unsupported (010) nanosheet of 10 cation layers taken from the θ polymorph of Al2O3 (C2/m), indexed with a = 11.8 Å, b = 2.9 Å, c = 5.6 Å, coverage of 3 HF per 64 Å² on each surface by one-shot HSE06 on r2SCAN+rVV10 orbitals and geometries (remark: not checked against measurements) -> surface formation energy (mean of both faces, relative to the crystal and free HF at 0 K) 0.15 J/m2, total energy referenced to the bulk alpha phase (corundum structure, R-3c) and isolated HF molecules (T = 0 K) 75.0 meV per cation, relative energy of the source crystal with respect to bulk corundum-type α (R-3c) 45.1 meV per cation, integral adsorption energy per HF, starting from the uncovered film (negative for exothermic uptake) -2.093 eV
free-standing fluorite-type CeO2 (Fm-3m) nanosheet with (100) faces and 6 cation layers, 1 O replaced by 2 Cl apiece on each surface per 29 Å² cell by PBEsol on r2SCAN+rVV10 geometries (remark: not checked against measurements) -> surface formation energy (mean of both faces, relative to the crystal and free HCl and H2O at 0 K) 0.55 J/m2, energy relative to the bulk cubic (fluorite, Fm-3m) phase and free HCl and H2O at 0 K 167.2 meV per cation, ΔE_rxn per O exchanged for 2 Cl (clean-slab reference, HCl consumed, H2O formed, negative if favored) -2.009 eV, absolute vacuum-level difference between the two surfaces 0.00 eV
a free-standing (100) film of 6 cation layers cut from antipolar orthorhombic (Pbca) Hf0.5Zr0.5O2, indexed on a 10.0 × 5.2 × 5.1 Å cell, Hf and Zr in alternate planes, with 1 HF taken up on each face per 27 Å² cell by LDA on r2SCAN+rVV10 geometries (remark: not checked against measurements) -> surface formation energy (mean of both faces, relative to the crystal and free HF at 0 K) 0.51 J/m2, energy measured from the monoclinic (P21/c) bulk and a reservoir of free HF at 0 K 167.6 meV per cation, relative energy of the parent bulk polymorph, referenced to bulk monoclinic P21/c 26.8 meV per cation
vacuum-separated HfO2 (001) slab containing 5 cation planes and constructed from the antipolar orthorhombic structure (space group Pbca), Miller indices referred to a 10.0 × 5.2 × 5.0 Å cell, clean surface by r2SCAN+rVV10 (remark: not checked against measurements; it may have no barrier to the lower form; only metastable) -> surface formation energy (mean of both faces) 2.21 J/m2, E − E(bulk monoclinic P21/c) 742.4 meV per cation, energy relative to the most stable structure found for this film 59 meV per cation, absolute vacuum-level difference between the two surfaces 0.00 eV
a free-standing (110) film of 6 cation layers cut from tetragonal (P42/nmc) ZrO2, indexed on a 3.6 × 3.6 × 5.2 Å cell, with 2 HF taken up on each face per 26 Å² cell by r2SCAN+rVV10 (remark: not checked against measurements; it may have no barrier to the lower form; only metastable) -> surface formation energy (mean of both faces, relative to the crystal and free HF at 0 K) -1.00 J/m2, energy measured from the monoclinic (P21/c) bulk and a reservoir of free HF at 0 K -215.0 meV per cation, energy relative to the most stable structure found for this film 4 meV per cation
tungsten disilicide, (4 3 -1) free surface, C11b structure, unreconstructed step edge on a vicinal of (110), 3rd-lowest-energy termination (PBEsol, μ at the midpoint between the pure-element limits), minimum coordination 5 on W, 1 Si atom per period missing compared with bulk and terraces by GGA-PBEsol (remark: not checked against measurements) -> surface formation energy (chemical potentials midway between the pure elements' limits) 3.02 J/m2
titanium nitride(112) surface (No. 225), unreconstructed vicinal of Ti-terminated (111), edge termination lowest in energy in PBEsol at midpoint chemical potentials, minimum coordination 3 (on N), Δn_N = +1.3 per period relative to crystal and terraces by RPBE on rescaled PBEsol geometries (remark: not checked against measurements; a single point with large forces left, so relaxing it would change the energy) -> surface formation energy (chemical potentials midway between the pure elements' limits) 2.43 J/m2
freestanding GeO2 thin film with (001) surfaces and 8 cation layers derived from the orthorhombic α-PbO2-type structure (Pbcn), Miller indices referred to a 4.3 × 5.3 × 4.8 Å cell, clean surface by r2SCAN on r2SCAN+rVV10 geometries (remark: not checked against measurements) -> surface formation energy (mean of both faces) 1.42 J/m2, excess energy over the rutile-type (P42/mnm) bulk crystal 363.1 meV per cation
platinum (No. 225), (11 -1 1) free surface, non-reconstructed, misoriented from the (100) plane by RPBE on rescaled PBEsol geometries (remark: not checked against measurements) -> surface formation energy 1.59 J/m2
iridium(110) surface (No. 225), non-reconstructed by r2SCAN+rVV10 on rescaled PBEsol geometries (remark: not checked against measurements) -> surface formation energy 3.52 J/m2